MACE-MPA-0 (machine-learned potential) gives Al-site Pb (PbAl) in aluminium nitride (-1.5% biaxial strain in the (0001) plane, 1/18 doping) an energy of substitution of 6.29 eV.